First-principles data

crystal; symmetry; system; method; maximum isomer shift difference Δδ between ¹¹⁹Sn sites [mm/s]; quadrupolar splitting (QS) of tin-119 [mm/s]
Ca2O4Sn; Pbam, No. 55; element: Sn; DFT-r2SCAN; 0.00; 1.19